[AM05+U] SrVO3 [P21/m]: net magnetic moment μ = 0.2 μB/atom
[LDA+U] UNCl (uranium nitride chloride) [P4/nmm]: net magnetic moment μ = 0.7 μB/atom
[PBEsol+SOC] RuFeP₂ [P2₁/m], +1% isotropic strain within the (001) plane: net magnetic moment μ = 0.1 μB/atom
[PBEsol+U] Li₃UO₄ [P2/c]: net magnetic moment μ = 0.1 μB/atom
[BEEF-vdW] NbFe₂B₄ [Immm]: net magnetic moment μ = 0.3 μB/atom
[DFT-PBEsol] Mn3Al4 [Immm]: net magnetic moment μ = 0.9 μB/atom
[mBEEF] BaVS₃ (barium vanadium sulfide) [Pm3̄m], under 2 GPa (remark: doubtful): net magnetic moment μ = 0.2 μB/atom
[revTPSS] Sc2MnNi [P4/mmm]: net magnetic moment μ = 0.8 μB/atom
[optPBE-vdW] Rh₂MnIn [P4/mmm], ++− spin pattern: net magnetic moment μ = 0.4 μB/atom
[HSE12] rutile vanadium dioxide, uniaxially strained by -2.25% along [110], zero transverse strain: net magnetic moment μ = 0.3 μB/atom
[DFT-r2SCAN] Mn₂AgAl₃ [P4/mmm], uniaxial strain ε = -1.5% along [001]: net magnetic moment μ = 1.0 μB/atom
[DFT-PBEsol] SrCaLa₂CoTe₂O₁₂ [R3]: net magnetic moment μ = 0.2 μB/atom
[WC] MnTiVSe4 [Cm], spins 90° spiral: net magnetic moment μ = 0.0 μB/atom
[DFT-PBEsol] Ca₂RuSbO₆ [C2/m], fixed Ca₂RuBiO₆ cell: net magnetic moment μ = 0.1 μB/atom
[DFT-r2SCAN] Ba₃MnSb₂O₆ [P3̄m1], under 9 GPa: net magnetic moment μ = 0.4 μB/atom
[DFT-HSE06] CdMoF₆ [R3̄], fixed ZnMoF₆ cell: net magnetic moment μ = 0.2 μB/atom